MgZnSi2O6 (P2/m), 2 + 2 superlattice
functional: GGA-PBE
average distance from Mg to its 6 nearest neighbors: 2.257 Å
average distance from Zn to its 6 nearest neighbors: 2.269 Å

CaMgCd2Cl8 (P2/m), 1 + 1 superlattice
functional: PBE+D3(BJ)
average distance from Mg to its 6 nearest neighbors: 2.550 Å
average distance from Ca to its 6 nearest neighbors: 2.705 Å